{"formula": "IrAl", "sg": "Pm-3m, cubic", "case": "freestanding nanowire (growth direction [110], diameter 1.53 nm), 58 atoms per unit cell, composition Al29Ir29", "xc": "r²SCAN", "remark": "this method missed its lab check on elements' work functions; magnetic here, unlike the bulk, perhaps spuriously", "electron work function [eV]": 4.49}
{"formula": "adlayer of iPr-dad on Ni(111)", "case": "1.32 nm² cell, iPr-dad: 1,4-diisopropyl-1,4-diazabutadiene", "xc": "rev-vdW-DF2", "WF at 0.8 per nm² [eV]": 4.22, "average net Bader charge on each adsorbate at 0.8 nm^-2 [e]": -0.63, "WF at 1.5 per nm² [eV]": 3.73, "average net Bader charge on each adsorbate at 1.5 nm^-2 [e]": -0.72, "WF at 2.3 per nm² [eV]": 3.28, "average net Bader charge on each adsorbate at 2.3 nm^-2 [e]": -0.76}
{"formula": "initially bare Ir(111), after adsorbing 3.9 N per nm²", "case": "0.76 nm² cell", "xc": "RPBE//r²SCAN+rVV10", "remark": "r2SCAN+rVV10 missed its lab check on level shifts", "φ [eV]": 5.57, "shift in work function (ΔΦ) caused by the surface modification [eV]": 0.21}
{"formula": "initially bare RuAl(110), after adsorbing 1.0 F per nm²", "case": "1.00 nm² cell", "xc": "RPBE//r²SCAN+rVV10", "remark": "r2SCAN+rVV10 missed its lab check on level shifts; r2SCAN+rVV10's magnetism here may be an artefact", "φ [eV]": 4.72, "shift in work function (ΔΦ) caused by the surface modification [eV]": 0.13}
{"formula": "O-adsorbed Ru(0001) (θ = 15.9 O/nm², initially adsorbate-free surface)", "case": "0.76 nm² surface cell", "xc": "r²SCAN+rVV10", "remark": "this method missed its lab check on level shifts", "φ [eV]": 6.51, "shift in work function (ΔΦ) caused by the surface modification [eV]": 1.43}
{"formula": "Mo", "sg": "Im-3m", "case": "free-standing 2.37 nm thick (100) film, 15 atomic layers", "xc": "PBEsol on rescaled r²SCAN geometries", "remark": "this method missed its lab check on elements' work functions", "electron work function [eV]": 3.98}
{"formula": "initially bare TiN(100), after replacing 2.8 N per nm² by 2 O each", "case": "0.71 nm² cell", "xc": "r²SCAN+rVV10", "remark": "a rebuilt layer, which a real surface needn't reach", "φ [eV]": 5.08, "shift in work function (ΔΦ) caused by the surface modification [eV]": 2.28}
{"formula": "CO-covered Si-terminated CoSi2(111)", "case": "surface cell area 1.12 nm²", "xc": "rev-vdW-DF2", "remark": "the surface itself rearranges; at best metastable in rev-vdW-DF2; a forced packing, past saturation", "WF at 14.3 per nm² [eV]": 5.18, "average net Bader charge on each adsorbate at 14.3 nm^-2 [e]": -0.78}
{"formula": "NiAl", "sg": "Pm-3m", "case": "free-standing 0.46 nm diameter [100] nanowire, 4 atoms per repeat, as Al2Ni2", "xc": "PBEsol on rescaled r²SCAN geometries", "remark": "this method missed its lab check on elements' work functions; the relaxation wasn't fully converged", "electron work function [eV]": 4.10}
{"formula": "Cl-adsorbed Cu(100) (θ = 15.8 Cl/nm², initially adsorbate-free surface)", "case": "1.01 nm² surface cell", "xc": "r²SCAN+rVV10", "remark": "a rebuilt layer, which a real surface needn't reach; this method missed its lab check on level shifts", "φ [eV]": 5.69, "shift in work function (ΔΦ) caused by the surface modification [eV]": 1.10}
{"formula": "initially bare NiSi(010), in the setting Pnma, whose b is the shortest axis, after adsorbing 10.6 I per nm²", "case": "1.13 nm² cell", "xc": "RPBE//r²SCAN+rVV10", "remark": "a rebuilt layer, which a real surface needn't reach; the starting surface has a lower form", "φ [eV]": 4.68, "shift in work function (ΔΦ) caused by the surface modification [eV]": 0.13}
{"formula": "CH3O adsorbate layer on the Si termination of C49-TiSi2(021) (axis convention a < c < b)", "case": "surface cell area 1.36 nm²", "xc": "rev-vdW-DF2", "WF at 7.4 per nm² [eV]": 3.29, "average net Bader charge on each adsorbate at 7.4 nm^-2 [e]": -0.82}
{"formula": "an adlayer of EtCp on Rh(211)", "case": "1.07 nm² cell", "xc": "rev-vdW-DF2", "WF at 3.7 per nm² [eV]": 3.60, "average net Bader charge on each adsorbate at 3.7 nm^-2 [e]": -0.27}
{"formula": "an adlayer of ZrCp on Si-terminated ZrSi2(021) (axes c < a < b)", "case": "1.53 nm² cell", "xc": "rev-vdW-DF2", "WF at 2.6 per nm² [eV]": 3.77, "average net Bader charge on each adsorbate at 2.6 nm^-2 [e]": 0.76, "WF at 3.3 per nm² [eV]": 3.54, "average net Bader charge on each adsorbate at 3.3 nm^-2 [e]": 0.70, "WF at 3.9 per nm² [eV]": 3.52, "average net Bader charge on each adsorbate at 3.9 nm^-2 [e]": 0.65}
{"formula": "coherent epitaxial Ir film on Rh(100)", "case": "θ = 1 ML", "xc": "r²SCAN+rVV10", "E_vac − EF [eV]": 5.75, "nearest-neighbour distance between first-layer atoms and substrate Rh atoms [Å]": 2.63, "Bader atomic charge averaged over the first layer [e]": -0.09, "surface-layer spin moment per atom, magnitude, from Hirshfeld analysis [μ_B]": 0.00, "d-band center of the top layer relative to the Fermi level [eV]": -2.10}
{"formula": "Si adlayer on the Pt(111) surface", "case": "surface cell area 1.29 nm²", "xc": "rev-vdW-DF2", "WF at 0.8 per nm² [eV]": 5.72, "average net Bader charge on each adsorbate at 0.8 nm^-2 [e]": 1.17, "WF at 2.3 per nm² [eV]": 5.37, "average net Bader charge on each adsorbate at 2.3 nm^-2 [e]": 1.14, "WF at 4.7 per nm² [eV]": 5.08, "average net Bader charge on each adsorbate at 4.7 nm^-2 [e]": 1.10}
{"formula": "one Sr atom on suspended graphene with a hexa-vacancy comprising one hexagonal ring", "case": "relaxed adsorbed position, 66 atoms per periodic cell of the sheet", "xc": "r²SCAN+rVV10", "E_vac − EF on the atom's side [eV]": 4.80}
{"formula": "CH adsorbed on Si-terminated tetragonal MoSi2(112)", "case": "surface cell area 1.24 nm²", "xc": "rev-vdW-DF2", "remark": "the surface itself rearranges", "WF at 4.8 per nm² [eV]": 4.05, "average net Bader charge on each adsorbate at 4.8 nm^-2 [e]": -1.76, "WF at 6.5 per nm² [eV]": 3.90, "average net Bader charge on each adsorbate at 6.5 nm^-2 [e]": -1.75, "WF at 8.1 per nm² [eV]": 3.85, "average net Bader charge on each adsorbate at 8.1 nm^-2 [e]": -1.76}